A defect pair of a native nitrogen interstitial and a native nitrogen interstitial (N_i–N_i) in wurtzite GaN (charge 0, C1 symmetry, local vibrational mode: the 6th highest of 7 found about its light atoms, shared by the defect's N and N, in a phonon gap) was studied in r²SCAN, where its fraction of the mode's kinetic energy on a Ga atom 1.89 Å from the defect's N atom equals 0.04, its fraction of the mode's kinetic energy on a Ga atom 2.03 Å from the defect's N atom equals 0.03, its fractional contribution of a nearby gallium atom to the kinetic energy of the mode (lesser of 2 such contributions) equals 0.03 and its inclination to the c axis of the motion of the other atom of the defect's nitrogen pair equals 46 degrees.